compound & symmetry & system & method & remark & theoretical energy band gap [eV] \\
\hline
CmO2 & Fm-3m & (110) surface, 9.5 Å film & hybrid DFT (HSE06) & doubtful & 0.0 \\
(100)-oriented AgSO$_{4}$ surface & I$\bar{4}$ & 11.7 Å thick film & hybrid DFT (HSE06) & - & 0.0 \\